Within r2SCAN with HSE06's shift, amorphous Si0.71Ca0.29O1.29N0.28 (remark: a learned potential made the glass) is found to have a computed Tauc-plot optical bandgap of 5.27 eV and an index of refraction at 633 nm of 1.652. Within r2SCAN with HSE06's shift, amorphous In2O3-WO3 (33.3 mol% WO3, balance In2O3) (remark: a learned potential made the glass) is found to have a computed Tauc-plot optical bandgap of 3.09 eV and an index of refraction at 633 nm of 2.082.